First-principles data

formula & space group & case & method & result \\
\hline
Pb$_2$CdBeTe$_4$ & P3m1 & - & DFT (PBEsol) & E$_f$ -0.16 eV/atom \\
Nb$_{15}$V & Cmmm & +4.5% [001]/[100] shear strain & r2SCAN meta-GGA & mean nearest-neighbour (NN) spacing 2.772 Å; shortest center-to-vertex distance in the V coordination polyhedron 2.735 Å; d$_{max}$ from V to its first coordination shell 2.851 Å \\